{"compound": "Zr4HfSiN2", "space_group": "P-6m2", "method": "PBEsol", "bulk modulus [GPa]": 157}
{"compound": "C4N5Se3", "space_group": "P-1", "system": "+2% biaxial strain in the (001) plane", "method": "rVV10", "strain energy [meV/atom]": 1.791, "mean biaxial stress (tension positive) [GPa]": 0.868}
{"compound": "SrLuF5", "space_group": "C2/c", "method": "LDA (VWN)", "computed energy gap [eV]": 6.59}
{"compound": "Sr2LuBiO6", "space_group": "C2/m", "system": "+0.8% isotropic strain within the (010) plane", "method": "r²SCAN", "strain energy [meV/atom]": 1.358, "mean biaxial stress (tension positive) [GPa]": 2.173}